Cu1 Mn3 Zn4 (space group Im-3m) by revPBE -> mean density of states in a window of roughly ±0.4 eV centred on E_F 0.506 states/eV per atom, maximum local spin moment 3.302 μB
La3 Mo2 N3 O4 (space group Immm) by DFT (PBE) -> mean density of states in a window of roughly ±0.4 eV centred on E_F 0.267 states/eV per atom
C1 Ge1 Si2 (space group P3m1), at a pressure of 16 GPa by r2SCAN meta-GGA -> mean density of states in a window of roughly ±0.4 eV centred on E_F 0.227 states/eV per atom
GeMoO5 (space group Pmn21), +3% uniaxial strain along [010], other dimensions held by DFT (PBEsol) -> mean density of states in a window of roughly ±0.4 eV centred on E_F 0.177 states/eV per atom, uniaxial tensile stress (negative in compression) 10.86 GPa
Co8 Nb1 Ti1 W2 (space group P3m1) by rSCAN -> mean density of states in a window of roughly ±0.4 eV centred on E_F 1.145 states/eV per atom, spin polarisation near the Fermi level -23.18 %, maximum local spin moment 1.639 μB
S3 Se5 V2 W2 (space group Pm) by optB88-vdW (remark: doubtful) -> mean density of states in a window of roughly ±0.4 eV centred on E_F 0.492 states/eV per atom
S3 Se3 Sn4 Te2 (space group P3m1) by optB88-vdW -> mean density of states in a window of roughly ±0.4 eV centred on E_F 0.459 states/eV per atom
Ti3MoS8 (space group P-6m2) by PBE+D3(BJ) (remark: doubtful) -> mean density of states in a window of roughly ±0.4 eV centred on E_F 0.270 states/eV per atom
Bi5 Sb1 Se6 (space group P3m1), constrained to the Bi5SbTe6 lattice by PBE+D3(BJ) -> mean density of states in a window of roughly ±0.4 eV centred on E_F 0.138 states/eV per atom
Co1 Ir1 (space group R-3m), +2.4% [0001] uniaxial strain by DFT (PBEsol) -> mean density of states in a window of roughly ±0.4 eV centred on E_F 1.243 states/eV per atom, maximum local spin moment 1.669 μB, strain-induced change in total energy 10.61 meV/atom, uniaxial tensile stress (negative in compression) 11.68 GPa
cubic BaFeO3 (space group Pm-3m), nonmagnetic calculation by r2SCAN meta-GGA (remark: doubtful) -> mean density of states in a window of roughly ±0.4 eV centred on E_F 1.110 states/eV per atom
Hf1 Si8 Ti7 (space group Pm), +0.5% [010] uniaxial strain by r2SCAN meta-GGA -> mean density of states in a window of roughly ±0.4 eV centred on E_F 0.360 states/eV per atom, strain-induced change in total energy 0.191 meV/atom, uniaxial tensile stress (negative in compression) 1.026 GPa